CoPd$_5$Ni$_6$ (space group #25) by r²SCAN => average DOS within approximately ±0.4 eV of the Fermi level 1.214 states/eV per atom, spin polarisation of the electronic states near the Fermi level -70.07 %, max. atomic spin moment m$_s$ 2.075 μ_B
MnRhCoSi (space group F-43m), -3% biaxial strain in the (001) plane, other dimensions held by DFT-LDA => element-resolved orbital moment for the most magnetic element 0.033 μ_B